DFT results

r²SCAN gives Hf₃S₉Sc₆Y₂ (Cm) a bulk modulus B_0 of 93 GPa.
r²SCAN predicts that Sc6IrO12 (R-3) has a formation enthalpy of -3.2 eV per atom.
r²SCAN predicts that GeLi₂O₃ (Cmc2₁) has a formation enthalpy of -2.1 eV per atom.
r²SCAN gives the Al₃NiSi₂Sm₃ (101̄0) surface (P6̄2m) (spin-restricted) a WF of 2.9 eV.
r²SCAN predicts that the Ba₂IrO₃Sc (0 1 0) surface (Cmcm) has a specific surface energy of 0.6 J/m^2.
r2SCAN+rVV10 gives BaYCuTe2Se (Cmcm) a magnetic moment of 0.0 μB per atom.
PBEsol gives Ge₄Ni₁₇Si₃Ti₆ (I4mm) a formation enthalpy of -0.6 eV per atom.
r²SCAN predicts that Sr24Si7O36(SeO4) (P2) has a formation enthalpy of -3.1 eV per atom.
HSE06 predicts that CaMn₂O₆Sr (Pmn2₁) has a formation enthalpy of -2.3 eV per atom.
HSE06 gives Ni₂O₇V₂ (P3̄) a calculated minimum direct energy gap of 2.49 eV.
learned potential, on a structure that it relaxed and DFT didn't gives the half-Heusler MnNiSb (1 1 0) surface a hydrogen adsorption energy predicted by a machine-learning interatomic potential on a structure optimised by the potential rather than by DFT of -0.50 eV.
r²SCAN predicts that CuTe (F4̄3m) has a calculated density of 6.37 g/cc, a decomposition energy (negative if stable) of 35 meV/atom, a cohesive energy of the solid of 3.14 eV per atom and a density of states at the Fermi level of 0.74 per eV per atom. In the lab, CuTe (Pmmn) shows a cohesive energy of 578 kJ/mol (heats of formation). In the lab, CuTe (orthorhombic, Pmmn) shows a density of 7.09 g/cm³ (298 K).
r2SCAN+rVV10 gives AgAlBe₂O₄ (P3̄m1) a shear modulus of 91 GPa and an E-modulus of 238 GPa.
r2SCAN+rVV10 predicts that Sc4SbAs3 (Pm-3m) has a volume per atom of 22 Å3/atom.
r2SCAN+D4 predicts that GeSi4As (R-3m) has a formation enthalpy of 0.0 eV per atom.
r²SCAN gives BaO₆SrZr₂ (Pmc2₁) a calculated density of 5.80 g/cc, a decomposition energy (negative if stable) of 12 meV/atom and a cohesive energy of the solid of 6.81 eV per atom.
r²SCAN gives the LaPd₃Se₄ (2 1 1) surface (Pm3̄n) a specific surface energy of 0.7 J/m^2.
r²SCAN predicts that a neutral nitrogen vacancy (VN) in Hf₂LaN₄ (Pnma) has a change in total cell magnetization due to one vacancy of -4.97 Bohr magnetons.
r²SCAN gives As₂CsGeRh₃Ru (Cmmm) a magnetic moment of 0.0 μB per atom.
r²SCAN predicts that B₈N₈O₆Ti₃ (P3̄) has a formation enthalpy of -2.0 eV per atom.
PBEsol gives Tm6AgTe2 (P-62m) a volume per atom of 25 Å3/atom.
r²SCAN predicts that BaAu3Ga4 (P4/mmm) has a formation enthalpy of -0.5 eV per atom.
r²SCAN predicts that the Cs₈N₂₂O₂ (0 1 1) surface (Pc) has a specific surface energy of 0.2 J/m^2.
r²SCAN predicts that the PdSe (0 0 1) surface (P4₂/mmc) has a specific surface energy of 0.5 J/m^2.